Calculated properties

crystal, case, method, remark, result
wurtzite GaN in which Be replaces 12.5% of the cations and 4.17% of the N sites are left vacant for charge compensation, "zero stress, one Ga₄₂Be₆N₄₆ special quasirandom structure (SQS), single-domain", DFT-r2SCAN, not checked against measurements, elastic modulus C11 331 GPa; elastic modulus C12 123 GPa; elastic modulus C13 89 GPa; elastic modulus C33 366 GPa; elastic modulus C44 88 GPa
wurtzite Al0.75Sc0.25N with In on 2.08% of the cation sites, "stress-free, one quasi-random Al35Sc12InN48 cell, single domain", DFT-PBEsol, not checked against measurements, elastic modulus C11 308 GPa; elastic modulus C12 143 GPa; elastic modulus C13 127 GPa; elastic modulus C33 229 GPa; elastic modulus C44 96 GPa
polar o-Hf₀.₅Zr₀.₅O₂ with 6.25% of the cations replaced by Ba and 3.12% of the O sites left vacant as compensation, "zero stress, single Hf₁₅Zr₁₅Ba₂O₆₂ SQS, single domain, axis 1 ∥ long axis, axis 3 ∥ P (fluorite reference)", DFT (LDA), not checked against measurements, elastic modulus C11 370 GPa; elastic modulus C22 328 GPa; elastic modulus C33 333 GPa; elastic modulus C23 109 GPa; elastic modulus C13 118 GPa; elastic modulus C12 143 GPa
"polar orthorhombic (Pca21) HfO2 with Si on 6.25% of the cation sites, with the dopants filling adjacent cation planes in turn, normal to the polar phase's b axis", "stress-free, Hf30Si2O64 cell, single domain, axis 1 the long one and 3 along the polarization as counted from fluorite", DFT-r2SCAN, not checked against measurements; the polar phase is strongly distorted; linear only in small strains, elastic modulus C11 271 GPa; elastic modulus C22 428 GPa; elastic modulus C33 421 GPa; elastic modulus C23 155 GPa; elastic modulus C13 107 GPa; elastic modulus C12 122 GPa
polar o-HfO₂ with 6.25% of the cations replaced by Al and 1.56% of the O sites left vacant as compensation, "zero stress, single Hf₃₀Al₂O₆₃ SQS, single domain, axis 1 ∥ long axis, axis 3 ∥ P (fluorite reference)", DFT-HSE06, not checked against measurements, elastic modulus C11 313 GPa; elastic modulus C22 402 GPa; elastic modulus C33 410 GPa; elastic modulus C23 132 GPa; elastic modulus C13 88 GPa; elastic modulus C12 120 GPa
ZrO₂ in the polar orthorhombic Pca2_1 phase, "(111) thin film under +2% epitaxial strain, equal biaxial, single-domain, Cartesian 1 along the longest lattice vector, 3 along +P with fluorite as the zero of polarization", DFT (LDA), not checked against measurements, elastic modulus C11 347 GPa; elastic modulus C22 380 GPa; elastic modulus C33 371 GPa; elastic modulus C23 122 GPa; elastic modulus C13 104 GPa; elastic modulus C12 132 GPa
O-deficient orthorhombic Pca2_1 ZrO₂ with uncompensated vacancies on 3.12% of the O sites, "(001) layer strained 0% along both in-plane axes, Zr₃₂O₆₂ cell, single ferroelectric domain, long axis labeled 1, polarized along axis 3 relative to the fluorite structure", r2SCAN+rVV10, not checked against measurements, elastic modulus C11 371 GPa; elastic modulus C22 370 GPa; elastic modulus C33 335 GPa; elastic modulus C23 117 GPa; elastic modulus C13 108 GPa; elastic modulus C12 149 GPa
wurtzite AlN with Ca on 16.7% of the cation sites and Hf on 16.7% of the cation sites, "(0001) film at -2% biaxial strain, one quasi-random Al32Ca8Hf8N48 cell, single domain", DFT (LDA), not checked against measurements, elastic modulus C11 281 GPa; elastic modulus C12 145 GPa; elastic modulus C13 129 GPa; elastic modulus C33 257 GPa; elastic modulus C44 67 GPa
polar orthorhombic ZrO₂ (space group 29) with a cation-site Ti fraction of 18.8%, "zero stress, single Zr₂₆Ti₆O₆₄ SQS, single domain, axis 1 ∥ long axis, axis 3 ∥ P (fluorite reference)", DFT-HSE06, not checked against measurements, elastic modulus C11 143 GPa; elastic modulus C22 348 GPa; elastic modulus C33 342 GPa; elastic modulus C23 109 GPa; elastic modulus C13 17 GPa; elastic modulus C12 56 GPa
"(Zn, Hf)-codoped w-AlN with Zn on 8.33% and Hf on 8.33% of cation sites", "(0001)-oriented film at -3% biaxial strain, single Al₄₀Zn₄Hf₄N₄₈ special quasirandom structure, monodomain", DFT (LDA), not checked against measurements, elastic modulus C11 397 GPa; elastic modulus C12 185 GPa; elastic modulus C13 132 GPa; elastic modulus C33 392 GPa; elastic modulus C44 84 GPa
polar orthorhombic (Pca21) ZrO2 with Fe on 18.8% of the cation sites and compensating vacancies on 4.69% of the O sites, "stress-free, one quasi-random Zr26Fe6O61 cell, single domain, axis 1 the long one and 3 along the polarization as counted from fluorite", r2SCAN+rVV10, not checked against measurements, elastic modulus C11 261 GPa; elastic modulus C22 315 GPa; elastic modulus C33 313 GPa; elastic modulus C23 88 GPa; elastic modulus C13 68 GPa; elastic modulus C12 102 GPa
polar orthorhombic HfO₂ (space group 29) with a cation-site Ce fraction of 6.25%, "coherently strained (111) film, +2% biaxial, disorder represented by one Hf₃₀Ce₂O₆₄ quasirandom cell, single ferroelectric domain, 1-axis long, 3-axis parallel to the fluorite-referenced polarization", DFT (LDA), not checked against measurements, elastic modulus C11 352 GPa; elastic modulus C22 393 GPa; elastic modulus C33 383 GPa; elastic modulus C23 128 GPa; elastic modulus C13 107 GPa; elastic modulus C12 136 GPa
polar o-Hf₀.₅Zr₀.₅O₂ with 12.5% of the cations replaced by Y and 3.12% of the O sites left vacant as compensation, "coherently strained (111) film, 0% biaxial, disorder represented by one Hf₁₄Zr₁₄Y₄O₆₂ quasirandom cell, single ferroelectric domain, 1-axis long, 3-axis parallel to the fluorite-referenced polarization", DFT (LDA), not checked against measurements, elastic modulus C11 350 GPa; elastic modulus C22 395 GPa; elastic modulus C33 397 GPa; elastic modulus C23 142 GPa; elastic modulus C13 130 GPa; elastic modulus C12 157 GPa
"(Mg, Ta)-codoped w-AlN with Mg on 25% and Ta on 12.5% of cation sites", "zero stress, one Al₃₀Mg₁₂Ta₆N₄₈ special quasirandom structure (SQS), single-domain", DFT (LDA), not checked against measurements, elastic modulus C11 301 GPa; elastic modulus C12 134 GPa; elastic modulus C13 118 GPa; elastic modulus C33 216 GPa; elastic modulus C44 90 GPa
wurtzite AlN with In on 33.3% of the cation sites, "(0001) film at +3% biaxial strain, one quasi-random Al32In16N48 cell, single domain", DFT (LDA), not checked against measurements, elastic modulus C11 282 GPa; elastic modulus C12 96 GPa; elastic modulus C13 101 GPa; elastic modulus C33 262 GPa; elastic modulus C44 92 GPa
polar orthorhombic (Pca21) HfO2 with La on 3.12% of the cation sites and Nb on 3.12% of the cation sites, "stress-free, one quasi-random Hf30LaNbO64 cell, single domain, axis 1 the long one and 3 along the polarization as counted from fluorite", DFT-PBEsol, not checked against measurements, elastic modulus C11 368 GPa; elastic modulus C22 389 GPa; elastic modulus C33 374 GPa; elastic modulus C23 131 GPa; elastic modulus C13 113 GPa; elastic modulus C12 147 GPa